Computed values

| crystal | symmetry | functional | remark | energy relative to the composition-weighted average of LuInSe₂ and LuInTe₂ in their R3m forms [meV per atom] |
|---|---|---|---|---|
| Lu₃In₃Te₂Se₄ | P1 | WC | doubtful: it includes the strain energy of another functional's geometry | 18.36 |
| LuInTeSe | Cm | WC | doubtful: it includes the strain energy of another functional's geometry | 22.00 |